First-principles data

| Crystal | Theory | Remark | Valence offset (film less substrate) [eV] | Conduction offset (film less substrate) [eV] |
|---|---|---|---|---|
| tetragonal KInTe2(110) grown on hexagonal MoTe2(0001) | r2SCAN+rVV10 with HSE06 band edges | - | 0.824 | 1.23 |
| Pm-3m RbMnF3(100) on Fd-3m Si(100) | r2SCAN+rVV10 with HSE06 band edges | - | -2.82 | 1.55 |
| palmierite-type Ba3P2O8(0001) grown on rhombohedral Ga2O3(01-12) | r2SCAN+rVV10 with HSE06 band edges | - | 0.520 | 2.94 |
| I4/mcm KInTe2(211) on R-3 SbI3(10-11) | r2SCAN+rVV10 with HSE06 band edges | - | 0.777 | 0.198 |
| anti-Ruddlesden-Popper Ca4P2O(001) grown on tetragonal SnO2(100) | r2SCAN+rVV10 with HSE06 band edges | - | 3.25 | 2.43 |
| rhombohedral GeTe(11-20) grown on rock-salt MgO(100) | r2SCAN+rVV10 with HSE06 band edges | - | 1.71 | -4.28 |
| cubic SrSe(100) grown on cubic YNiBi(110) | r2SCAN+rVV10 with HSE06 band edges | - | -1.97 | 0.748 |
| R3m GeTe(11-20) on P3121 Se(10-10) | r2SCAN+rVV10 with HSE06 band edges | - | 0.614 | -0.255 |
| orthorhombic BaSiN2(010) grown on fluorite ThO2(110) | r2SCAN+rVV10 with HSE06 band edges | - | 2.24 | 0.346 |
| rhombohedral RbLaS2(0001) grown on hexagonal WSe2(0001) | r2SCAN+rVV10 with HSE06 band edges | - | 0.729 | 2.74 |
| trigonal MgBr2(0001) grown on 4H-CdBr2(0001) [4H polytype] | r2SCAN+rVV10 with HSE06 band edges | - | -0.170 | 1.40 |
| cubic LaAlO3(110) grown on half-Heusler TaRuSb(110) | r2SCAN+rVV10 with HSE06 band edges | - | -3.30 | 0.318 |
| orthorhombic BaSiN2(010) grown on cubic BP(110) | r2SCAN+rVV10 with HSE06 band edges | - | 0.568 | 2.76 |
| orthorhombic CaNb2O4(011) grown on orthorhombic BaBr2(101) | r2SCAN+rVV10 with HSE06 band edges | - | 3.53 | 0.431 |
| rhombohedral NiTiO3(0001) grown on SiO2(101) [P41212] | r2SCAN+rVV10 with HSE06 band edges | - | 2.27 | -1.12 |
| rhombohedral Al2O3(0001) grown on fluorite ThO2(111) | r2SCAN+rVV10 with HSE06 band edges | - | 0.731 | 2.90 |
| tetragonal HfO2(001) grown on tetragonal Ag2BaGeS4(001) | r2SCAN+rVV10 with HSE06 band edges | - | -3.00 | 1.68 |
| hexagonal WS2(0001) grown on monoclinic Ba3P14(011) | r2SCAN+rVV10 with HSE06 band edges | - | -0.150 | -1.08 |
| perovskite LaLuO3(100) grown on cubic BAs(110) | r2SCAN+rVV10 with HSE06 band edges | - | -3.36 | 1.44 |
| cubic NbRuSb(110) grown on trigonal B2O3(01-11) | r2SCAN+rVV10 with HSE06 band edges | - | 4.51 | -3.01 |
| trigonal Te(10-10) grown on hexagonal CaP(10-10) | r2SCAN+rVV10 with HSE06 band edges | - | -0.00724 | -0.622 |
| cubic MgS(100) grown on rhombohedral NaInSe2(10-14) | r2SCAN+rVV10 with HSE06 band edges | - | -0.345 | 1.71 |
| cubic Rb3AuO(100) grown on cubic Rb2O(100), coincidence cell 2 | r2SCAN+rVV10 with HSE06 band edges | - | 0.107 | -1.67 |
| rhombohedral KNdTe2(0001) grown on hexagonal BN(0001) | r2SCAN+rVV10 with HSE06 band edges | 4f levels left out | 4.46 | 0.537 |
| rhombohedral InSe(0001) grown on orthorhombic Ca3SiO(110) | r2SCAN+rVV10 with HSE06 band edges | - | -1.12 | -0.549 |
| hexagonal BN(0001) grown on rhombohedral AlF3(10-11) | r2SCAN+rVV10 with HSE06 band edges | - | 7.44 | 2.21 |
| trigonal SrMg2Sb2(0001) grown on anti-Ruddlesden-Popper Ca4P2O(110), coincidence cell 2 | r2SCAN+rVV10 with HSE06 band edges | - | 0.587 | -0.154 |
| tetragonal MgH2(100) grown on cubic CrN(100) | r2SCAN+rVV10 with HSE06 band edges | - | -3.03 | 0.233 |
| P63/mmc WSe2(0001) on F-43m GaAs(100), fit 2 | r2SCAN+rVV10 with HSE06 band edges | - | -0.573 | -0.463 |
| I4/mmm La2O2Te(102) on Fm-3m CaS(100) | r2SCAN+rVV10 with HSE06 band edges | - | 1.22 | 0.444 |
| half-Heusler YNiSb(100) grown on tetragonal TmOI(001) | r2SCAN+rVV10 with HSE06 band edges | 4f levels left out | 3.34 | -0.272 |
| monoclinic Sb2AsS2(20-1) grown on monoclinic Bi2In4S9(001) | r2SCAN+rVV10 with HSE06 band edges | - | 1.53 | -0.172 |